formula	space group	case	method	(0/+1) thermodynamic transition level above the valence band edge [eV]	donor ionization energy (0/+1) [eV]
alpha-NaFeO2-type SrHfN2	R-3m	substitutional Eu on the Sr site	r²SCAN with HSE06 band edges	0.89	0.30